Relaxed structures from a DFT study of these cases:
- a 2-atom Fe cluster on Ag(111)
- a single Fe adatom on Ag(111)
- a 3-atom Fe cluster on Ag(111)
- a 4-atom Fe cluster on Ag(111)
- a 5-atom Fe cluster on Ag(111)
- a 6-atom Fe cluster on Ag(111)

They can include metastable forms and reference structures, such as a clean host or a free molecule. Learned potentials proposed many of the starting structures, and made any amorphous part.

A slab (Ag64Fe4, net moment 12.8 μB), relaxed in r2SCAN+rVV10 with the first 32 atoms held:
68
Lattice="11.5315 0 0 5.7657 9.9866 0 0 0 25.6" pbc="T T F"
Ag 1.441 0.832 2
Ag 4.324 0.832 2
Ag 7.207 0.832 2
Ag 10.09 0.832 2
Ag 2.883 3.329 2
Ag 5.766 3.329 2
Ag 8.649 3.329 2
Ag 11.532 3.329 2
Ag 4.324 5.826 2
Ag 7.207 5.826 2
Ag 10.09 5.826 2
Ag 12.973 5.826 2
Ag 5.766 8.322 2
Ag 8.649 8.322 2
Ag 11.532 8.322 2
Ag 14.414 8.322 2
Ag 2.883 1.664 4.354
Ag 5.766 1.664 4.354
Ag 8.649 1.664 4.354
Ag 11.532 1.664 4.354
Ag 4.324 4.161 4.354
Ag 7.207 4.161 4.354
Ag 10.09 4.161 4.354
Ag 12.973 4.161 4.354
Ag 5.766 6.658 4.354
Ag 8.649 6.658 4.354
Ag 11.532 6.658 4.354
Ag 14.414 6.658 4.354
Ag 7.207 9.154 4.354
Ag 10.09 9.154 4.354
Ag 12.973 9.154 4.354
Ag 15.856 9.154 4.354
Ag 1.471 2.48 6.633
Ag 10.061 2.481 6.633
Ag 11.531 5.025 6.634
Ag 0.022 0.008 6.697
Ag 2.867 0.023 6.713
Ag 5.766 0.001 6.684
Ag 4.35 2.499 6.663
Ag 7.235 2.498 6.712
Ag 5.762 4.994 6.688
Ag 8.646 4.97 6.696
Ag 14.396 5.006 6.698
Ag 4.327 7.492 6.688
Ag 7.209 7.485 6.689
Ag 10.076 7.512 6.66
Ag 12.96 7.463 6.712
Ag 14.402 9.962 6.66
Ag 11.534 3.324 8.778
Ag 4.327 0.837 9.03
Ag 7.211 0.824 9.03
Ag 10.04 0.756 8.965
Ag 2.971 3.319 8.975
Ag 5.822 3.328 9.022
Ag 4.321 5.819 9.03
Ag 7.215 5.822 9.032
Ag 10.057 5.905 8.967
Ag 5.764 8.323 9.03
Ag 11.524 8.323 9.028
Ag 14.387 8.271 9.02
Ag 8.62 8.368 9.022
Ag 1.403 0.894 9.23
Ag 8.723 3.325 9.228
Ag 12.934 5.757 9.226
Fe 10.837 2.134 11.062
Fe 12.879 3.345 11.052
Fe 10.784 4.474 11.054
Fe 11.489 3.311 12.956

A slab (Ag64Fe4, net moment 12.6 μB), relaxed in RPBE with the first 32 atoms held:
68
Lattice="11.9102 0 0 5.9551 10.3145 0 0 0 26.4407" pbc="T T F"
Ag 1.488 0.859 2.066
Ag 4.466 0.859 2.066
Ag 7.444 0.859 2.066
Ag 10.421 0.859 2.066
Ag 2.978 3.438 2.066
Ag 5.955 3.438 2.066
Ag 8.933 3.438 2.066
Ag 11.911 3.438 2.066
Ag 4.466 6.017 2.066
Ag 7.444 6.017 2.066
Ag 10.421 6.017 2.066
Ag 13.399 6.017 2.066
Ag 5.955 8.595 2.066
Ag 8.933 8.595 2.066
Ag 11.911 8.595 2.066
Ag 14.887 8.595 2.066
Ag 2.978 1.719 4.497
Ag 5.955 1.719 4.497
Ag 8.933 1.719 4.497
Ag 11.911 1.719 4.497
Ag 4.466 4.298 4.497
Ag 7.444 4.298 4.497
Ag 10.421 4.298 4.497
Ag 13.399 4.298 4.497
Ag 5.955 6.877 4.497
Ag 8.933 6.877 4.497
Ag 11.911 6.877 4.497
Ag 14.887 6.877 4.497
Ag 7.444 9.455 4.497
Ag 10.421 9.455 4.497
Ag 13.399 9.455 4.497
Ag 16.377 9.455 4.497
Ag 2.974 0.01 6.899
Ag 5.946 0.005 6.895
Ag 11.886 0.013 6.903
Ag 1.505 2.59 6.908
Ag 4.451 2.565 6.855
Ag 7.482 2.556 6.851
Ag 10.425 2.58 6.9
Ag 2.994 5.147 6.915
Ag 5.959 5.176 6.855
Ag 8.923 5.161 6.895
Ag 11.906 5.159 6.898
Ag 4.464 7.715 6.907
Ag 7.433 7.732 6.9
Ag 10.413 7.74 6.884
Ag 13.395 7.738 6.898
Ag 14.888 10.31 6.9
Ag 5.995 3.414 9.087
Ag 7.406 0.75 9.319
Ag 1.459 0.864 9.299
Ag 11.936 3.442 9.306
Ag 9.008 3.524 9.319
Ag 10.425 6.047 9.305
Ag 13.418 6.005 9.307
Ag 5.935 8.617 9.299
Ag 8.911 8.607 9.292
Ag 11.885 8.575 9.305
Ag 14.896 8.57 9.306
Ag 4.437 0.858 9.382
Ag 10.349 0.9 9.407
Ag 3.003 3.428 9.406
Ag 4.487 5.998 9.406
Ag 7.429 6.042 9.383
Fe 8.296 2.085 11.446
Fe 4.9 4.048 11.406
Fe 5.994 1.987 11.47
Fe 7.231 4.129 11.47

A slab (Ag64Fe4, net moment 12.6 μB), relaxed in RPBE with the first 32 atoms held:
68
Lattice="11.9102 0 0 5.9551 10.3145 0 0 0 26.4407" pbc="T T F"
Ag 1.488 0.859 2.066
Ag 4.466 0.859 2.066
Ag 7.444 0.859 2.066
Ag 10.421 0.859 2.066
Ag 2.978 3.438 2.066
Ag 5.955 3.438 2.066
Ag 8.933 3.438 2.066
Ag 11.911 3.438 2.066
Ag 4.466 6.017 2.066
Ag 7.444 6.017 2.066
Ag 10.421 6.017 2.066
Ag 13.399 6.017 2.066
Ag 5.955 8.595 2.066
Ag 8.933 8.595 2.066
Ag 11.911 8.595 2.066
Ag 14.887 8.595 2.066
Ag 2.978 1.719 4.497
Ag 5.955 1.719 4.497
Ag 8.933 1.719 4.497
Ag 11.911 1.719 4.497
Ag 4.466 4.298 4.497
Ag 7.444 4.298 4.497
Ag 10.421 4.298 4.497
Ag 13.399 4.298 4.497
Ag 5.955 6.877 4.497
Ag 8.933 6.877 4.497
Ag 11.911 6.877 4.497
Ag 14.887 6.877 4.497
Ag 7.444 9.455 4.497
Ag 10.421 9.455 4.497
Ag 13.399 9.455 4.497
Ag 16.377 9.455 4.497
Ag 8.932 -0.001 6.885
Ag 4.473 2.574 6.895
Ag 7.447 2.582 6.88
Ag 10.417 2.582 6.88
Ag 13.39 2.573 6.895
Ag 8.932 5.144 6.9
Ag 5.955 5.157 6.891
Ag 11.909 5.157 6.89
Ag 14.887 5.166 6.895
Ag 4.471 7.736 6.881
Ag 7.432 7.742 6.9
Ag 10.432 7.742 6.9
Ag 13.393 7.736 6.881
Ag 5.956 10.309 6.88
Ag 8.932 10.313 6.891
Ag 11.908 10.309 6.881
Ag 1.502 0.853 9.313
Ag 4.451 0.853 9.313
Ag 7.372 0.9 9.267
Ag 10.491 0.899 9.266
Ag 2.976 3.437 9.292
Ag 5.952 3.453 9.313
Ag 11.911 3.453 9.313
Ag 4.477 6.006 9.313
Ag 7.448 6.019 9.299
Ag 10.416 6.019 9.299
Ag 13.386 6.006 9.313
Ag 14.887 8.513 9.267
Ag 8.932 8.589 9.299
Ag 8.931 3.426 9.377
Ag 5.944 8.6 9.377
Ag 11.92 8.601 9.378
Fe 8.933 1.386 11.438
Fe 13.688 9.622 11.439
Fe 16.089 9.621 11.438
Fe 8.934 0.001 13.324

A slab (Ag64Fe5, net moment 16.2 μB), relaxed in r2SCAN+rVV10 with the first 32 atoms held:
69
Lattice="11.5315 0 0 5.7657 9.9866 0 0 0 25.6" pbc="T T F"
Ag 1.441 0.832 2
Ag 4.324 0.832 2
Ag 7.207 0.832 2
Ag 10.09 0.832 2
Ag 2.883 3.329 2
Ag 5.766 3.329 2
Ag 8.649 3.329 2
Ag 11.532 3.329 2
Ag 4.324 5.826 2
Ag 7.207 5.826 2
Ag 10.09 5.826 2
Ag 12.973 5.826 2
Ag 5.766 8.322 2
Ag 8.649 8.322 2
Ag 11.532 8.322 2
Ag 14.414 8.322 2
Ag 2.883 1.664 4.354
Ag 5.766 1.664 4.354
Ag 8.649 1.664 4.354
Ag 11.532 1.664 4.354
Ag 4.324 4.161 4.354
Ag 7.207 4.161 4.354
Ag 10.09 4.161 4.354
Ag 12.973 4.161 4.354
Ag 5.766 6.658 4.354
Ag 8.649 6.658 4.354
Ag 11.532 6.658 4.354
Ag 14.414 6.658 4.354
Ag 7.207 9.154 4.354
Ag 10.09 9.154 4.354
Ag 12.973 9.154 4.354
Ag 15.856 9.154 4.354
Ag 7.213 2.534 6.64
Ag 11.514 9.977 6.644
Ag 14.45 9.973 6.64
Ag 2.893 0 6.696
Ag 1.444 2.493 6.686
Ag 4.328 2.488 6.681
Ag 10.099 2.501 6.664
Ag 2.889 4.997 6.699
Ag 5.77 5.003 6.689
Ag 8.647 5.011 6.683
Ag 11.53 4.997 6.686
Ag 4.335 7.488 6.689
Ag 7.198 7.484 6.718
Ag 10.095 7.498 6.696
Ag 12.968 7.497 6.681
Ag 5.78 9.977 6.683
Ag 7.225 0.843 8.809
Ag 1.47 0.824 9.036
Ag 10.162 0.885 9.004
Ag 2.877 3.322 9.031
Ag 5.697 3.349 9.007
Ag 11.565 3.348 9.03
Ag 8.731 3.364 9.004
Ag 12.965 5.824 9.031
Ag 10.097 5.854 9.036
Ag 8.639 8.317 9.032
Ag 14.397 8.252 9.008
Ag 4.338 0.823 9.097
Ag 4.335 5.832 9.053
Ag 7.209 5.801 9.112
Ag 5.746 8.335 9.112
Ag 11.53 8.338 9.098
Fe 6.148 1.612 11.102
Fe 7.24 3.656 11.105
Fe 15.436 9.434 11.105
Fe 13.119 9.512 11.102
Fe 8.553 1.608 11.165

A slab (Ag64Fe5, net moment 16.4 μB), relaxed in r2SCAN+rVV10 with the first 32 atoms held:
69
Lattice="11.5315 0 0 5.7657 9.9866 0 0 0 25.6" pbc="T T F"
Ag 1.441 0.832 2
Ag 4.324 0.832 2
Ag 7.207 0.832 2
Ag 10.09 0.832 2
Ag 2.883 3.329 2
Ag 5.766 3.329 2
Ag 8.649 3.329 2
Ag 11.532 3.329 2
Ag 4.324 5.826 2
Ag 7.207 5.826 2
Ag 10.09 5.826 2
Ag 12.973 5.826 2
Ag 5.766 8.322 2
Ag 8.649 8.322 2
Ag 11.532 8.322 2
Ag 14.414 8.322 2
Ag 2.883 1.664 4.354
Ag 5.766 1.664 4.354
Ag 8.649 1.664 4.354
Ag 11.532 1.664 4.354
Ag 4.324 4.161 4.354
Ag 7.207 4.161 4.354
Ag 10.09 4.161 4.354
Ag 12.973 4.161 4.354
Ag 5.766 6.658 4.354
Ag 8.649 6.658 4.354
Ag 11.532 6.658 4.354
Ag 14.414 6.658 4.354
Ag 7.207 9.154 4.354
Ag 10.09 9.154 4.354
Ag 12.973 9.154 4.354
Ag 15.856 9.154 4.354
Ag 4.354 2.477 6.646
Ag 12.948 2.512 6.604
Ag 8.68 9.972 6.646
Ag 8.655 0 6.694
Ag 7.207 2.503 6.697
Ag 10.084 2.492 6.69
Ag 5.758 4.991 6.71
Ag 8.646 4.997 6.701
Ag 11.535 5.003 6.69
Ag 14.418 5.028 6.65
Ag 4.338 7.484 6.714
Ag 7.206 7.499 6.71
Ag 10.087 7.488 6.695
Ag 12.978 7.486 6.695
Ag 11.536 9.985 6.699
Ag 17.27 9.968 6.651
Ag 1.45 0.842 8.811
Ag 2.881 3.317 8.81
Ag 7.218 0.829 9.028
Ag 8.635 3.327 9.041
Ag 11.47 3.366 9.029
Ag 10.09 5.839 9.041
Ag 11.544 8.317 9.028
Ag 14.419 8.324 9.031
Ag 4.341 0.822 9.116
Ag 10.102 0.838 9.11
Ag 5.77 3.321 9.088
Ag 4.322 5.833 9.109
Ag 7.197 5.834 9.053
Ag 12.98 5.816 9.109
Ag 5.765 8.328 9.115
Ag 8.665 8.32 9.08
Fe 11.93 1.713 11.12
Fe 2.728 1.768 11.148
Fe 13.119 3.805 11.121
Fe 3.979 3.902 11.059
Fe 7.298 9.583 11.058

A slab (Ag64Fe5, net moment 15.6 μB), relaxed in r2SCAN+rVV10 with the first 32 atoms held:
69
Lattice="11.5315 0 0 5.7657 9.9866 0 0 0 25.6" pbc="T T F"
Ag 1.441 0.832 2
Ag 4.324 0.832 2
Ag 7.207 0.832 2
Ag 10.09 0.832 2
Ag 2.883 3.329 2
Ag 5.766 3.329 2
Ag 8.649 3.329 2
Ag 11.532 3.329 2
Ag 4.324 5.826 2
Ag 7.207 5.826 2
Ag 10.09 5.826 2
Ag 12.973 5.826 2
Ag 5.766 8.322 2
Ag 8.649 8.322 2
Ag 11.532 8.322 2
Ag 14.414 8.322 2
Ag 2.883 1.664 4.354
Ag 5.766 1.664 4.354
Ag 8.649 1.664 4.354
Ag 11.532 1.664 4.354
Ag 4.324 4.161 4.354
Ag 7.207 4.161 4.354
Ag 10.09 4.161 4.354
Ag 12.973 4.161 4.354
Ag 5.766 6.658 4.354
Ag 8.649 6.658 4.354
Ag 11.532 6.658 4.354
Ag 14.414 6.658 4.354
Ag 7.207 9.154 4.354
Ag 10.09 9.154 4.354
Ag 12.973 9.154 4.354
Ag 15.856 9.154 4.354
Ag 2.909 4.978 6.647
Ag 11.513 4.983 6.637
Ag 12.973 7.511 6.637
Ag 8.639 0.013 6.664
Ag 11.53 0 6.684
Ag 1.444 2.494 6.671
Ag 4.328 2.491 6.688
Ag 7.185 2.509 6.693
Ag 10.073 2.498 6.664
Ag 5.772 4.992 6.688
Ag 8.661 5.004 6.699
Ag 4.327 7.488 6.672
Ag 7.21 7.49 6.693
Ag 10.107 7.48 6.714
Ag 8.649 9.983 6.693
Ag 11.528 9.969 6.7
Ag 12.975 5.825 8.824
Ag 1.434 0.819 9.033
Ag 4.332 0.811 9.035
Ag 10.077 0.84 9.008
Ag 7.19 0.855 9.023
Ag 2.871 3.26 9.025
Ag 8.62 3.332 9.023
Ag 11.482 3.292 8.987
Ag 7.229 5.829 9.034
Ag 4.378 5.868 9.026
Ag 5.773 8.334 9.033
Ag 8.674 8.307 9.038
Ag 14.421 8.384 8.987
Ag 5.721 3.354 9.106
Ag 10.113 5.805 9.13
Ag 11.56 8.312 9.131
Fe 12.833 4.331 11.026
Fe 14.199 6.695 11.025
Fe 3.619 4.566 11.225
Fe 11.88 6.456 11.195
Fe 13.497 5.527 12.866

A slab (Ag64Fe5, net moment 15.6 μB), relaxed in r2SCAN+rVV10 with the first 32 atoms held:
69
Lattice="11.5315 0 0 5.7657 9.9866 0 0 0 25.6" pbc="T T F"
Ag 1.441 0.832 2
Ag 4.324 0.832 2
Ag 7.207 0.832 2
Ag 10.09 0.832 2
Ag 2.883 3.329 2
Ag 5.766 3.329 2
Ag 8.649 3.329 2
Ag 11.532 3.329 2
Ag 4.324 5.826 2
Ag 7.207 5.826 2
Ag 10.09 5.826 2
Ag 12.973 5.826 2
Ag 5.766 8.322 2
Ag 8.649 8.322 2
Ag 11.532 8.322 2
Ag 14.414 8.322 2
Ag 2.883 1.664 4.354
Ag 5.766 1.664 4.354
Ag 8.649 1.664 4.354
Ag 11.532 1.664 4.354
Ag 4.324 4.161 4.354
Ag 7.207 4.161 4.354
Ag 10.09 4.161 4.354
Ag 12.973 4.161 4.354
Ag 5.766 6.658 4.354
Ag 8.649 6.658 4.354
Ag 11.532 6.658 4.354
Ag 14.414 6.658 4.354
Ag 7.207 9.154 4.354
Ag 10.09 9.154 4.354
Ag 12.973 9.154 4.354
Ag 15.856 9.154 4.354
Ag 2.883 0.02 6.64
Ag 7.186 7.478 6.649
Ag 10.112 7.479 6.638
Ag 8.628 0.002 6.699
Ag 4.326 2.503 6.678
Ag 7.198 2.479 6.698
Ag 10.086 2.494 6.683
Ag 12.975 2.505 6.665
Ag 2.897 5.003 6.687
Ag 5.78 4.998 6.7
Ag 8.636 4.992 6.683
Ag 11.539 4.992 6.667
Ag 4.338 7.501 6.703
Ag 12.981 7.491 6.68
Ag 11.521 9.981 6.694
Ag 17.289 9.975 6.683
Ag 8.656 8.316 8.831
Ag 10.064 0.828 9.021
Ag 1.396 0.876 8.986
Ag 4.3 0.9 9.037
Ag 2.874 3.349 9.029
Ag 5.769 3.345 9.032
Ag 8.63 3.306 9.021
Ag 11.52 3.324 9.008
Ag 4.35 5.843 9.042
Ag 10.1 5.766 8.991
Ag 12.982 5.814 9.03
Ag 11.583 8.276 9.041
Ag 14.436 8.32 9.032
Ag 7.159 0.806 9.103
Ag 7.229 5.829 9.119
Ag 5.791 8.343 9.136
Fe 9.858 7.433 11.041
Fe 8.457 9.78 11.037
Fe 7.537 7.646 11.201
Fe 10.775 9.566 11.233
Fe 9.132 8.592 12.877

A slab (Ag64Fe5, net moment 15.4 μB), relaxed in RPBE with the first 32 atoms held:
69
Lattice="11.9102 0 0 5.9551 10.3145 0 0 0 26.4407" pbc="T T F"
Ag 1.488 0.859 2.066
Ag 4.466 0.859 2.066
Ag 7.444 0.859 2.066
Ag 10.421 0.859 2.066
Ag 2.978 3.438 2.066
Ag 5.955 3.438 2.066
Ag 8.933 3.438 2.066
Ag 11.911 3.438 2.066
Ag 4.466 6.017 2.066
Ag 7.444 6.017 2.066
Ag 10.421 6.017 2.066
Ag 13.399 6.017 2.066
Ag 5.955 8.595 2.066
Ag 8.933 8.595 2.066
Ag 11.911 8.595 2.066
Ag 14.887 8.595 2.066
Ag 2.978 1.719 4.497
Ag 5.955 1.719 4.497
Ag 8.933 1.719 4.497
Ag 11.911 1.719 4.497
Ag 4.466 4.298 4.497
Ag 7.444 4.298 4.497
Ag 10.421 4.298 4.497
Ag 13.399 4.298 4.497
Ag 5.955 6.877 4.497
Ag 8.933 6.877 4.497
Ag 11.911 6.877 4.497
Ag 14.887 6.877 4.497
Ag 7.444 9.455 4.497
Ag 10.421 9.455 4.497
Ag 13.399 9.455 4.497
Ag 16.377 9.455 4.497
Ag 1.486 2.57 6.887
Ag 4.469 2.566 6.892
Ag 7.447 2.61 6.855
Ag 10.422 2.579 6.877
Ag 2.978 5.157 6.902
Ag 5.954 5.155 6.902
Ag 8.925 5.17 6.897
Ag 11.901 5.159 6.887
Ag 7.42 7.722 6.937
Ag 10.425 7.75 6.907
Ag 13.389 7.744 6.893
Ag 16.375 7.736 6.902
Ag 5.962 10.301 6.897
Ag 8.946 10.31 6.907
Ag 11.897 10.307 6.86
Ag 14.917 10.301 6.855
Ag 7.469 0.874 9.108
Ag 1.519 0.844 9.307
Ag 10.505 0.924 9.304
Ag 2.962 3.424 9.301
Ag 5.867 3.441 9.308
Ag 9.031 3.478 9.304
Ag 11.947 3.459 9.3
Ag 4.463 6.015 9.321
Ag 13.379 6.01 9.301
Ag 10.423 6.051 9.307
Ag 14.846 8.517 9.308
Ag 8.903 8.578 9.311
Ag 4.483 0.842 9.404
Ag 7.43 5.957 9.419
Ag 5.896 8.613 9.419
Ag 11.904 8.618 9.404
Fe 7.449 3.628 11.431
Fe 15.801 9.794 11.431
Fe 6.373 1.631 11.46
Fe 8.84 1.665 11.522
Fe 13.533 9.86 11.46

A slab (Ag64Fe5, net moment 15.1 μB), relaxed in RPBE with the first 32 atoms held:
69
Lattice="11.9102 0 0 5.9551 10.3145 0 0 0 26.4407" pbc="T T F"
Ag 1.488 0.859 2.066
Ag 4.466 0.859 2.066
Ag 7.444 0.859 2.066
Ag 10.421 0.859 2.066
Ag 2.978 3.438 2.066
Ag 5.955 3.438 2.066
Ag 8.933 3.438 2.066
Ag 11.911 3.438 2.066
Ag 4.466 6.017 2.066
Ag 7.444 6.017 2.066
Ag 10.421 6.017 2.066
Ag 13.399 6.017 2.066
Ag 5.955 8.595 2.066
Ag 8.933 8.595 2.066
Ag 11.911 8.595 2.066
Ag 14.887 8.595 2.066
Ag 2.978 1.719 4.497
Ag 5.955 1.719 4.497
Ag 8.933 1.719 4.497
Ag 11.911 1.719 4.497
Ag 4.466 4.298 4.497
Ag 7.444 4.298 4.497
Ag 10.421 4.298 4.497
Ag 13.399 4.298 4.497
Ag 5.955 6.877 4.497
Ag 8.933 6.877 4.497
Ag 11.911 6.877 4.497
Ag 14.887 6.877 4.497
Ag 7.444 9.455 4.497
Ag 10.421 9.455 4.497
Ag 13.399 9.455 4.497
Ag 16.377 9.455 4.497
Ag 11.894 5.147 6.849
Ag 13.399 7.755 6.85
Ag 8.922 0.008 6.876
Ag 11.908 0.001 6.889
Ag 1.494 2.58 6.886
Ag 4.465 2.578 6.904
Ag 7.417 2.594 6.902
Ag 10.409 2.584 6.876
Ag 3.003 5.142 6.862
Ag 5.955 5.159 6.904
Ag 8.952 5.171 6.912
Ag 4.468 7.731 6.886
Ag 7.447 7.736 6.899
Ag 10.442 7.724 6.928
Ag 8.934 10.311 6.899
Ag 11.908 10.291 6.912
Ag 13.396 6.018 9.111
Ag 1.481 0.845 9.308
Ag 4.475 0.836 9.311
Ag 7.426 0.884 9.301
Ag 10.408 0.867 9.282
Ag 2.959 3.369 9.341
Ag 8.903 3.441 9.301
Ag 11.864 3.403 9.284
Ag 7.469 6.021 9.311
Ag 4.517 6.066 9.341
Ag 5.963 8.609 9.308
Ag 8.961 8.579 9.318
Ag 14.896 8.653 9.284
Ag 5.9 3.47 9.402
Ag 10.455 5.995 9.443
Ag 11.945 8.577 9.443
Fe 13.246 4.515 11.373
Fe 14.624 6.9 11.373
Fe 3.66 4.763 11.581
Fe 12.294 6.655 11.552
Fe 13.919 5.716 13.235

A slab (Ag64Fe6, net moment 19.7 μB), relaxed in r2SCAN+rVV10 with the first 32 atoms held:
70
Lattice="11.5315 0 0 5.7657 9.9866 0 0 0 25.6" pbc="T T F"
Ag 1.441 0.832 2
Ag 4.324 0.832 2
Ag 7.207 0.832 2
Ag 10.09 0.832 2
Ag 2.883 3.329 2
Ag 5.766 3.329 2
Ag 8.649 3.329 2
Ag 11.532 3.329 2
Ag 4.324 5.826 2
Ag 7.207 5.826 2
Ag 10.09 5.826 2
Ag 12.973 5.826 2
Ag 5.766 8.322 2
Ag 8.649 8.322 2
Ag 11.532 8.322 2
Ag 14.414 8.322 2
Ag 2.883 1.664 4.354
Ag 5.766 1.664 4.354
Ag 8.649 1.664 4.354
Ag 11.532 1.664 4.354
Ag 4.324 4.161 4.354
Ag 7.207 4.161 4.354
Ag 10.09 4.161 4.354
Ag 12.973 4.161 4.354
Ag 5.766 6.658 4.354
Ag 8.649 6.658 4.354
Ag 11.532 6.658 4.354
Ag 14.414 6.658 4.354
Ag 7.207 9.154 4.354
Ag 10.09 9.154 4.354
Ag 12.973 9.154 4.354
Ag 15.856 9.154 4.354
Ag 7.185 2.489 6.644
Ag 8.674 5.02 6.61
Ag 2.88 0.012 6.683
Ag 5.773 0.002 6.698
Ag 8.661 0.011 6.717
Ag 11.526 0.011 6.712
Ag 1.438 2.488 6.721
Ag 4.327 2.498 6.703
Ag 10.123 2.48 6.655
Ag 2.892 4.994 6.701
Ag 5.747 4.977 6.655
Ag 11.54 4.985 6.7
Ag 4.33 7.483 6.695
Ag 7.206 7.525 6.654
Ag 10.104 7.493 6.673
Ag 12.983 7.491 6.693
Ag 8.654 3.351 8.807
Ag 7.206 5.819 8.843
Ag 4.326 0.843 9.041
Ag 2.878 3.322 9.036
Ag 13.003 5.819 9.039
Ag 8.731 8.338 9.006
Ag 11.566 8.333 9.035
Ag 5.696 8.351 9.032
Ag 1.443 0.804 9.115
Ag 7.202 0.836 9.073
Ag 5.764 3.313 9.116
Ag 11.524 3.338 9.13
Ag 4.343 5.814 9.111
Ag 10.156 5.864 9.058
Ag 14.411 8.329 9.05
Ag 10.086 0.863 9.153
Fe 8.466 2.151 11.071
Fe 7.355 4.334 11.127
Fe 9.612 4.257 11.127
Fe 6.2 6.607 11.126
Fe 7.279 8.652 11.117
Fe 8.518 6.543 11.17

A slab (Ag64Fe6, net moment 19.5 μB), relaxed in r2SCAN+rVV10 with the first 32 atoms held:
70
Lattice="11.5315 0 0 5.7657 9.9866 0 0 0 25.6" pbc="T T F"
Ag 1.441 0.832 2
Ag 4.324 0.832 2
Ag 7.207 0.832 2
Ag 10.09 0.832 2
Ag 2.883 3.329 2
Ag 5.766 3.329 2
Ag 8.649 3.329 2
Ag 11.532 3.329 2
Ag 4.324 5.826 2
Ag 7.207 5.826 2
Ag 10.09 5.826 2
Ag 12.973 5.826 2
Ag 5.766 8.322 2
Ag 8.649 8.322 2
Ag 11.532 8.322 2
Ag 14.414 8.322 2
Ag 2.883 1.664 4.354
Ag 5.766 1.664 4.354
Ag 8.649 1.664 4.354
Ag 11.532 1.664 4.354
Ag 4.324 4.161 4.354
Ag 7.207 4.161 4.354
Ag 10.09 4.161 4.354
Ag 12.973 4.161 4.354
Ag 5.766 6.658 4.354
Ag 8.649 6.658 4.354
Ag 11.532 6.658 4.354
Ag 14.414 6.658 4.354
Ag 7.207 9.154 4.354
Ag 10.09 9.154 4.354
Ag 12.973 9.154 4.354
Ag 15.856 9.154 4.354
Ag 4.307 2.477 6.632
Ag 5.786 5.011 6.608
Ag 14.381 4.974 6.648
Ag 15.851 7.524 6.647
Ag 2.887 -0.001 6.699
Ag 5.775 0.009 6.701
Ag 8.643 0.001 6.714
Ag 7.243 2.482 6.655
Ag 10.099 2.508 6.72
Ag 12.958 2.488 6.691
Ag 8.651 4.99 6.7
Ag 11.522 4.99 6.693
Ag 7.201 7.495 6.696
Ag 10.095 7.488 6.708
Ag 12.979 7.496 6.695
Ag 5.761 9.978 6.701
Ag 5.763 3.344 8.818
Ag 4.311 5.829 8.821
Ag 1.423 0.805 9.042
Ag 10.097 0.841 9.039
Ag 2.91 3.233 9.015
Ag 12.913 5.878 9.024
Ag 8.644 8.322 9.04
Ag 4.328 0.798 9.075
Ag 7.223 0.839 9.116
Ag 8.653 3.332 9.121
Ag 11.568 3.344 9.119
Ag 10.085 5.817 9.062
Ag 7.252 5.852 9.05
Ag 5.755 8.299 9.127
Ag 11.536 8.348 9.056
Ag 14.424 8.334 9.108
Fe 5.691 2.07 11.055
Fe 6.797 4.181 11.13
Fe 13.461 4.391 11.114
Fe 5.545 6.24 11.127
Fe 14.652 6.342 11.102
Fe 4.389 4.199 11.184

A slab (Ag64Fe6, net moment 18.6 μB), relaxed in r2SCAN+rVV10 with the first 32 atoms held:
70
Lattice="11.5315 0 0 5.7657 9.9866 0 0 0 25.6" pbc="T T F"
Ag 1.441 0.832 2
Ag 4.324 0.832 2
Ag 7.207 0.832 2
Ag 10.09 0.832 2
Ag 2.883 3.329 2
Ag 5.766 3.329 2
Ag 8.649 3.329 2
Ag 11.532 3.329 2
Ag 4.324 5.826 2
Ag 7.207 5.826 2
Ag 10.09 5.826 2
Ag 12.973 5.826 2
Ag 5.766 8.322 2
Ag 8.649 8.322 2
Ag 11.532 8.322 2
Ag 14.414 8.322 2
Ag 2.883 1.664 4.354
Ag 5.766 1.664 4.354
Ag 8.649 1.664 4.354
Ag 11.532 1.664 4.354
Ag 4.324 4.161 4.354
Ag 7.207 4.161 4.354
Ag 10.09 4.161 4.354
Ag 12.973 4.161 4.354
Ag 5.766 6.658 4.354
Ag 8.649 6.658 4.354
Ag 11.532 6.658 4.354
Ag 14.414 6.658 4.354
Ag 7.207 9.154 4.354
Ag 10.09 9.154 4.354
Ag 12.973 9.154 4.354
Ag 15.856 9.154 4.354
Ag 1.47 2.475 6.634
Ag 10.066 2.483 6.631
Ag 11.527 5.027 6.635
Ag 8.649 0.005 6.689
Ag 11.531 0.006 6.692
Ag 4.344 2.475 6.668
Ag 7.212 2.494 6.689
Ag 5.762 4.989 6.69
Ag 8.655 4.99 6.693
Ag 14.412 4.992 6.666
Ag 7.207 7.49 6.697
Ag 10.088 7.491 6.704
Ag 12.964 7.517 6.668
Ag 15.851 7.489 6.69
Ag 8.649 9.983 6.703
Ag 11.514 9.976 6.721
Ag 11.529 3.325 8.797
Ag 7.186 0.821 9.035
Ag 2.98 3.316 8.964
Ag 5.794 3.316 9.033
Ag 4.327 5.828 9.038
Ag 7.196 5.815 9.036
Ag 13.008 5.917 8.965
Ag 5.75 8.318 9.036
Ag 14.417 8.353 9.033
Ag 1.433 0.775 9.064
Ag 4.302 0.823 9.129
Ag 10.069 0.836 9.073
Ag 8.643 3.31 9.072
Ag 10.039 5.845 9.067
Ag 8.64 8.316 9.059
Ag 11.511 8.309 9.128
Fe 12.957 4.151 10.895
Fe 11.545 1.966 11.108
Fe 10.364 4.014 11.111
Fe 2.319 2.002 11.247
Fe 11.548 5.999 11.251
Fe 11.961 3.573 12.802
